trigonal MoSi5C6 (space group P3m1) was studied in MACE-MPA-0 (machine-learned potential) (remark: without LO-TO splitting), where its highest phonon wavenumber at q = 0 (without LO–TO splitting) equals 866 cm⁻¹. orthorhombic AgAuCuSbSe4 (space group P222) was studied in r²SCAN (remark: without LO-TO splitting), where its highest phonon wavenumber at q = 0 (without LO–TO splitting) equals 174 cm⁻¹. Within GGA-PBEsol, hexagonal BiSF (space group P63mc) (remark: without LO-TO splitting) is found to have a highest phonon wavenumber at q = 0 (without LO–TO splitting) of 275 cm⁻¹. trigonal KGeO6I (space group P312) (ε_[1-100] = -1.2%, uniaxial) was studied in r2SCAN+D3(BJ) (remark: without LO-TO splitting), where its highest phonon wavenumber at q = 0 (without LO–TO splitting) equals 725 cm⁻¹. Within r²SCAN, rhombohedral Li2MgZnH6 (space group R3) (remark: without LO-TO splitting) is found to have a highest phonon wavenumber at q = 0 (without LO–TO splitting) of 1471 cm⁻¹. Within r²SCAN, tetragonal Ag4SnIn (space group P4/mmm) (remark: without LO-TO splitting) is found to have a highest phonon wavenumber at q = 0 (without LO–TO splitting) of 138 cm⁻¹. Within GGA-PBEsol, tetragonal Ti3Cu4 (space group I4/mmm) (remark: without LO-TO splitting) is found to have a highest phonon wavenumber at q = 0 (without LO–TO splitting) of 322 cm⁻¹. cubic inverse perovskite Ca3GeO (ε_[001] = -0.75%, uniaxial) was studied in PET-OMat-S (machine-learned potential) (remark: without LO-TO splitting), where its highest phonon wavenumber at q = 0 (without LO–TO splitting) equals 341 cm⁻¹.